DFT results

- MnO4Ti (#14), -2% (001) biaxial strain: PBEsol volume 9.5 Å³ per atom
- ordered Ta0.25Nb0.75N (#8): PET-OMat-S (machine-learned potential) volume 10.9 Å³ per atom
- As3Ir4La2Mn (#115): PBEsol+DMFT (remark: not the ground state) largest lasting moment of a d shell in the paramagnet 3.050 μB, largest instantaneous moment of a d shell 3.320 μB
- MgSc2Se2Te2 (#5): HSE03 calculated band gap 2.04 eV
- Ba2O3Zn (#71), ε_[100] = +2%, uniaxial: PBEsol+D3(BJ) calculated band gap 0.82 eV
- WV2S4Se2 (P3m1): rev-vdW-DF2 energy of formation -0.86 eV per atom
- CCu6Hf2 (#225): HSE06 (remark: doubtful: it includes the strain energy of another functional's geometry) energy of formation 0.41 eV per atom
- PtS10Sn2V2 (#164): PBEsol net moment 0.14 μB per atom
- Co2HfSc2Zr2 (#1): LDA calculated band gap 0.00 eV
- Ni2Si6Ti (#71): PBEsol density of states within about 0.2 eV of the Fermi level 0.432 states/eV per atom
- Zr6CSn (R-3): r²SCAN energy of formation -0.44 eV per atom
- Pd2S6Sn (#12), in the Pd2GeS6 lattice: rev-vdW-DF2 mean electron mass 0.67 electron masses
- Cu2La3Zn4 (#12): HSE12 volume 22.5 Å³ per atom
- B2NP (#122): PET-MAD-S 1.6 (machine-learned potential) (remark: without LO-TO splitting) top optical phonon 935 cm⁻¹
- CMn2 (#58), ε_[010] = +0.8%, uniaxial: PBEsol longest distance from C to its first shell of neighbours 1.936 Å, mean transverse strain -0.218 %
- AsCa2CdSb (#36): PBEsol mean electron mass 0.12 electron masses